Calculated properties

Calculations on SrNbAsO2 (space group P4/mmm) with MACE-MPA-0 (machine-learned potential) yield an enthalpy of formation of -1.89 eV/atom. With r2SCAN, we obtain for Ba3SrPo4 (space group Pm-3m) a Voigt–Reuss–Hill shear modulus of 16.85 GPa, a Young's modulus (Voigt–Reuss–Hill average) of 42.19 GPa, a second-order elastic constant C11 of 68.00 GPa, a second-order elastic constant C12 of 8.58 GPa and a second-order elastic constant C44 of 11.30 GPa. Calculations on Ta4AuC2P (space group P-6m2) with PBEsol yield a DOS within ~0.2 eV of EF of 0.395 states/eV per atom. With r2SCAN, we obtain for Cs2InCl5 (space group P4/mmm) (+0.5% uniaxial strain along [100]) a volume of 36.3 Å³ per atom. With MS-B86bl, we obtain for RuCuAl4 (space group C2/m) (+1.5% uniaxial strain along [100]) a DOS within ~0.2 eV of EF of 0.227 states/eV per atom. Calculations on ordered In0.2Ga0.2Al0.6Sb (space group Cm) with GAM yield a volume of 32.4 Å³ per atom. With HSE06+D3(BJ), we obtain for HfSe2 (space group R-3m) a calculated Eg of 1.18 eV. Experiment gives HfSe2 (phase not stated) a band gap of 1.13 eV (indirect, bulk). Calculations on C3H5N5 (space group P21/c) (at 4 GPa) with r2SCAN+D3(BJ) yield a unit-cell edge length a of 6.635 Å, a unit-cell parameter b of 6.598 Å, a c-axis lattice parameter of 9.067 Å, a calculated density of 1.922 g/cm^3, a mean NN distance of 1.164 Å and a minimum first-shell distance around H of 1.028 Å. With WC, we obtain for antiperovskite Ba3SnO (space group Pm-3m) (-3% uniaxial strain along [001]) a lowest ω_opt(Γ) (< 0 if imaginary) of 37.66 cm^-1. With r2SCAN, we obtain for Ag4NpO5 (space group I4/m) (remark: without LO-TO splitting) an ω_max(Γ) of 603 cm^-1. Calculations on InPbSb (space group R3m) with HSE06 yield a DOS within ~0.2 eV of EF of 0.307 states/eV per atom. Calculations on LaNi2B2C (space group I4/mmm) with PBEsol yield an enthalpy of formation of -0.47 eV/atom. With BLYP, we obtain for Tl2VSCl5 (space group I4mm) an enthalpy of formation of -1.18 eV/atom. With PBEsol, we obtain for NaNCO (space group R3m) (at 12 GPa) (remark: without LO-TO splitting) an ω_max(Γ) of 2382 cm^-1. With LDA (VWN), we obtain for Ni2B (space group I4/mcm) (+1% uniaxial strain along [001]) a DOS within ~0.2 eV of EF of 0.600 states/eV per atom. With r2SCAN, we obtain for Ba3TiAl2O9 (space group P-3m1) (on the lattice of Sr3TiAl2O9) a calculated Eg of 0.00 eV.